Calculated properties

[HSE06] ordered Hf0.5Zr0.5O2 (P21), Si(i) center, ordered phase of the alloy (remark: the guest may have taken a host atom's site): d_min(Si–Zr), q = -4 = 2.43 angstrom
[HSE06] monoclinic ZrO2, Si(O) center, 4e Wyckoff site with mixed coordination by zirconium (3) and oxygen (1), ⟨d⟩ = 2.21 Å over all neighbours: d_min(Si–Zr), q = -4 = 2.43 angstrom, Δr(Si) from the lattice site, q = -4 = 1.30 angstrom